* TiNb3Al4 intermetallic (Pm, no. 6): DFT-r2SCAN average distance d_avg from Ti to the 12 nearest atoms 2.871 Å, average distance d_avg from Nb to the 12 nearest atoms 2.876 Å
* Mg3Sc6Hf2Ti intermetallic (Cmmm, no. 65): DFT-r2SCAN average distance d_avg from Ti to the 12 nearest atoms 3.141 Å